Formula & Space group & Functional & Formation energy [eV per atom] \\
\hline
PdCu₂Zn₂ & No. 166 & DFT-PBEsol & -0.23 \\
cubic Laves phase YNi₂ & - & DFT-PBEsol & -0.44 \\